First-principles data

compound & system & theory & remark & result \\
\hline
stack of MoS2, MoS2 and WS2 (bottom to top) in AbA BcB CbC stacking & site order bottom to top, uppercase = anion, coherently strained layers & optB86b-vdW & not checked against measurements & interlayer spacing between layers 1 and 2 from the bottom (nearest atomic planes) 3.036 angstrom; interlayer spacing between layers 2 and 3 from the bottom (nearest atomic planes) 3.067 angstrom \\
stack of MoSe2, MoSe2 and WSe2 (bottom to top) in AbA BcB CaC stacking & site order bottom to top, uppercase = anion, coherently strained layers & optB86b-vdW & not checked against measurements & interlayer spacing between layers 1 and 2 from the bottom (nearest atomic planes) 3.167 angstrom; interlayer spacing between layers 2 and 3 from the bottom (nearest atomic planes) 3.186 angstrom \\
a 5-layer stack of MoS2 in AbA BaB CbC BcB CbC stacking & sites lettered from the bottom, anions in capitals & optB86b-vdW & not checked against measurements & interlayer spacing between layers 1 and 2 from the bottom (nearest atomic planes) 3.058 angstrom; interlayer spacing between layers 2 and 3 from the bottom (nearest atomic planes) 3.047 angstrom; interlayer spacing between layers 3 and 4 from the bottom (nearest atomic planes) 3.058 angstrom; interlayer spacing between layers 4 and 5 from the bottom (nearest atomic planes) 3.058 angstrom \\
4-layer stack of BN in Ab Ba Ab Ba stacking & stacking listed bottom to top, anions in uppercase & rev-vdW-DF2 & not checked against measurements & interlayer spacing between layers 1 and 2 from the bottom (nearest atomic planes) 3.284 angstrom; interlayer spacing between layers 2 and 3 from the bottom (nearest atomic planes) 3.272 angstrom; interlayer spacing between layers 3 and 4 from the bottom (nearest atomic planes) 3.284 angstrom \\
4-layer stack of InSe in AbbA BccB CbbC AccA stacking & stacking listed bottom to top, anions in uppercase & DFT (LDA) & not checked against measurements & interlayer spacing between layers 1 and 2 from the bottom (nearest atomic planes) 2.875 angstrom; interlayer spacing between layers 2 and 3 from the bottom (nearest atomic planes) 2.952 angstrom; interlayer spacing between layers 3 and 4 from the bottom (nearest atomic planes) 2.875 angstrom \\
a 3-layer stack of α-In2Se3 (fourfold side down) in AbBcA BaAcB AbBcA stacking & sites lettered from the bottom, anions in capitals & DFT (LDA) & not checked against measurements; rough, as the gap is nearly or fully closed & interlayer spacing between layers 1 and 2 from the bottom (nearest atomic planes) 2.850 angstrom; interlayer spacing between layers 2 and 3 from the bottom (nearest atomic planes) 2.851 angstrom \\
3-layer stack of MoSi2N4 in AbBcBbA CaAbAaC AcCbCcA stacking & stacking listed bottom to top, anions in uppercase & optB86b-vdW & not checked against measurements & interlayer spacing between layers 1 and 2 from the bottom (nearest atomic planes) 2.987 angstrom; interlayer spacing between layers 2 and 3 from the bottom (nearest atomic planes) 2.887 angstrom \\
5-layer stack of WSe2 in AbA CaC BcB CaC AcA stacking & stacking listed bottom to top, anions in uppercase & rev-vdW-DF2 & not checked against measurements & interlayer spacing between layers 1 and 2 from the bottom (nearest atomic planes) 3.185 angstrom; interlayer spacing between layers 2 and 3 from the bottom (nearest atomic planes) 3.186 angstrom; interlayer spacing between layers 3 and 4 from the bottom (nearest atomic planes) 3.187 angstrom; interlayer spacing between layers 4 and 5 from the bottom (nearest atomic planes) 3.177 angstrom \\
3L-MoSe$_2$ in the AbA/BcB/CaC configuration & stacking listed bottom to top, anions in uppercase & r²SCAN+rVV10 & - & interlayer spacing between layers 1 and 2 from the bottom (nearest atomic planes) 3.248 angstrom; interlayer spacing between layers 2 and 3 from the bottom (nearest atomic planes) 3.248 angstrom \\
4-layer WS$_2$ homostructure with AbA CaC AbA BaB interlayer registry & stacking listed bottom to top, anions in uppercase & r²SCAN+rVV10 & - & interlayer spacing between layers 1 and 2 from the bottom (nearest atomic planes) 3.129 angstrom; interlayer spacing between layers 2 and 3 from the bottom (nearest atomic planes) 3.121 angstrom; interlayer spacing between layers 3 and 4 from the bottom (nearest atomic planes) 3.136 angstrom \\
a stack of α-In2Se3-type Ga2Se3 (fourfold side up), α-In2Se3-type Ga2Se3 (fourfold side down) and α-In2Se3-type Ga2Se3 (fourfold side down) (bottom to top) in AcBbA BaAcB AbBcA stacking & sites lettered from the bottom, anions in capitals & DFT (LDA) & not checked against measurements; rough, as the gap is nearly or fully closed & interlayer spacing between layers 1 and 2 from the bottom (nearest atomic planes) 3.141 angstrom; interlayer spacing between layers 2 and 3 from the bottom (nearest atomic planes) 3.049 angstrom \\
a stack of α-In2Se3-type In2S3 (fourfold side down), α-In2Se3-type In2S3 (fourfold side up) and α-In2Se3-type In2S3 (fourfold side up) (bottom to top) in AbBcA BaCcB CbAaC stacking & sites lettered from the bottom, anions in capitals & optB86b-vdW & not checked against measurements; rough, as the gap is nearly or fully closed & interlayer spacing between layers 1 and 2 from the bottom (nearest atomic planes) 2.875 angstrom; interlayer spacing between layers 2 and 3 from the bottom (nearest atomic planes) 2.970 angstrom \\
5-layer stack of H-MoTe2 in AbA BcB CaC AbA BcB stacking & stacking listed bottom to top, anions in uppercase & optB86b-vdW & not checked against measurements & interlayer spacing between layers 1 and 2 from the bottom (nearest atomic planes) 3.445 angstrom; interlayer spacing between layers 2 and 3 from the bottom (nearest atomic planes) 3.445 angstrom; interlayer spacing between layers 3 and 4 from the bottom (nearest atomic planes) 3.446 angstrom; interlayer spacing between layers 4 and 5 from the bottom (nearest atomic planes) 3.445 angstrom \\
4-layer stack of GaS in AbbA BccB CaaC AbbA stacking & stacking listed bottom to top, anions in uppercase & rev-vdW-DF2 & not checked against measurements & interlayer spacing between layers 1 and 2 from the bottom (nearest atomic planes) 3.135 angstrom; interlayer spacing between layers 2 and 3 from the bottom (nearest atomic planes) 3.121 angstrom; interlayer spacing between layers 3 and 4 from the bottom (nearest atomic planes) 3.133 angstrom \\